First-principles data

amorphous Ga-Zn-O with Ga:Zn = 5:1, O atom (bonded to 4 Ga; 2.62 Å from the defect) at an O vacancy holding one H (charge +1; as H on metal; the missing O was bonded to 3 Ga; nearest metals Ga at 1.8 Å, Ga at 1.8 Å, Ga at 2.0 Å, Zn at 2.9 Å and Ga at 3.0 Å)
functional: r²SCAN
remark: not checked against measurements; a learned potential made the glass; without the cell's charged background, about 0.2 eV higher per unit of positive charge; with the core hole its sign may differ
initial-state O 1s core-level binding energy shift relative to the O average in the defect-free film: 0.33 eV
change in the atom's initial-state O 1s binding energy on introducing the defect: 0.00 eV

monoclinic HfO$_{2}$, $\mathrm{Si_{Hf}}$–$\mathrm{W_{Hf}}$, q = +2
functional: r²SCAN
QTAIM charge of a single O atom 1.5 Å away from the defect centre: -1.15 e
QTAIM charge of a single O atom 1.6 Å away from the defect centre: -1.22 e
QTAIM charge of a single O atom 2.0 Å away from the defect centre: -1.49 e
O Bader charge averaged over 2 atoms located 2.4 Å from the center of the defect: -1.49 e
QTAIM charge of a single O atom 2.7 Å away from the defect centre: -1.27 e
QTAIM charge of a single O atom 2.8 Å away from the defect centre: -1.29 e

β-Si3N4(0001) with 6.0 OH and 6.0 NH per nm², after adsorbing 1.3 HF per nm², 1.50 nm² cell
functional: r2SCAN+rVV10
remark: a rebuilt layer, which a real surface needn't reach; the starting surface has a lower form
mean net atomic charge (Bader) of added H with 1 N neighbours: 0.38 e
mean H-N bond distance for added H coordinated to 1 N: 1.014 angstrom

reaction CH3OH* → CH3* + OH* on Ru(0001) precovered with 1.9 (MeCp) per nm², 1.59 nm² surface supercell
functional: harmonic transition-state theory on r2SCAN+rVV10//rev-vdW-DF2
remark: the same calculation in rev-vdW-DF2 missed its lab check on clean surfaces' barriers
log10(k$_{f}$/s⁻¹) at 200 °C: -0.7
log10(k$_{f}$/s⁻¹) at 300 °C: 1.8
log10(k$_{f}$/s⁻¹) at 400 °C: 3.5
log10(k$_{rev}$/s⁻¹) at 300 °C, per site at unit coverages: -8.4
log10 of the reactive sticking coefficient at 300 °C, neglecting site blocking by the layer: -8.4

gaseous MgEt2, name: diethylmagnesium
functional: G0W0@ωB97X-D3(BJ)//ωB97X-D3(BJ)
remark: not checked against measurements
binding energy of occupied level 2 counted down from the HOMO, degenerate levels counted once: 9.6 eV
binding energy of occupied level 3 counted down from the HOMO, degenerate levels counted once: 12.0 eV
binding energy of occupied level 4 counted down from the HOMO, degenerate levels counted once: 12.3 eV
binding energy of occupied level 5 counted down from the HOMO, degenerate levels counted once: 14.1 eV
binding energy of occupied level 6 counted down from the HOMO, degenerate levels counted once: 14.6 eV
binding energy of occupied level 7 counted down from the HOMO, degenerate levels counted once: 19.4 eV

second transition state in the aqueous cleavage of the Si-O bond of Si(OH)3-OAs(OH)2 (a cluster model of arsenic-doped oxide) by H2PO4⁻, 3 further explicit waters, etchant at 1 mol/L, associative path; at this point: Si-O breaks and H transfer
functional: ωB97M-V/SMD//B3LYP-D4
Si-O Wiberg bond order (bond to the leaving group): 0.38
intrinsic atomic orbital partial charge on the central silicon atom: 1.86 e
IAO charge on the leaving O: -0.86 e

S at the site of a nitrogen dangling bond with three Ga neighbours, near the interface of Si$_{3}$N$_{4}$ grown on the polar faces of GaN, 1.1 Å deep in GaN, interface 2, N-face (000-1) GaN/Si$_{3}$N$_{4}$
functional: HSE
remark: one site in one model
net spin magnetic moment in charge state 0: 0.00 μB
d(S–Ga), shortest bond of the S atom, q = 0: 2.246 angstrom
IAO charge of the S atom, charge state 0: -0.21 e

sulfur diffusion along the Σ5 (210)[001] symmetric tilt grain boundary in fcc rhodium
functional: RPBE
remark: the same calculation in r2SCAN missed its lab check
E$_{m}$ of the substitutional S–Rh vacancy pair along [001]: 0.93 eV
E$_{m}$ of the substitutional S–Rh vacancy pair along [1-20]: 1.25 eV
E$_{m}$^[001] (S interstitial/interstitialcy): 1.04 eV
E$_{m}$^[1-20] (S interstitial/interstitialcy): 1.36 eV

OH⁻ formation from gaseous WF$_{4}$(OH) by electron-induced ion-pair dissociation, leaving WF$_{4}$⁺
functional: CCSD(T)//ωB97X-D3(BJ)
remark: not checked against measurements
0 K thermochemical threshold energy: 11.22 eV

an O vacancy near the interface of orthorhombic HfO2(100) on amorphous SiO2, 3.0 Å into the orthorhombic HfO2 from interface 1, total charge +1, reaction: H in the O vacancy → the vacancy + H on a nearby anion
functional: r2SCAN + harmonic transition-state theory
remark: one path at one site in one model; only H's modes are counted; no tunnelling; not checked against measurements
KIE (k$_{H}$/k$_{D}$) of the forward reaction at 125 °C: 0.6
KIE (k$_{H}$/k$_{D}$) of the forward reaction at 400 °C: 0.9
factor by which the reverse reaction is faster with hydrogen than with deuterium at 125 °C: 1.7
factor by which the reverse reaction is faster with hydrogen than with deuterium at 400 °C: 1.6

GaAs (F-43m), ordered alloy formed by replacing 1 out of every 8 Ga atoms with Ge, electrically neutral F-43m cell of Ga$_{7}$GeAs$_{8}$, shear loading along [11-2] on (111), fully relaxed apart from the imposed shear
functional: GGA-PBEsol
remark: not checked against measurements; another distortion may set in much earlier; earlier instabilities weren't tested
ideal shear strength τ$_{max}$ (first peak of true stress vs. strain): 4.10 GPa
engineering shear strain γ$_{m}$ corresponding to the stress maximum: 33.4 %
Δτ$_{ideal}$/τ$_{ideal}$(pure host): -18.7 %

near-interface V_Ge at SiO$_{2}$/relaxed Si$_{0.25}$Ge$_{0.75}$(001), d$_{int}$ = 6.1 Å in Si$_{0.25}$Ge$_{0.75}$ (interface #2), 1NN shell: 3 Ge, 1 Si
functional: HSE
remark: one site in one model; this method missed its lab check
isotropic HFCC (73Ge) of the atom with the largest spin population, charge state -1: -139.6 MHz